Q: What does HSE06 hybrid DFT give for LiTlMoO4 in #8?
A: The calculated band gap is 4.7 eV.

Q: What does HSE06 hybrid DFT give for Na4IrO4 in I4/m?
A: The calculated band gap is 2.4 eV.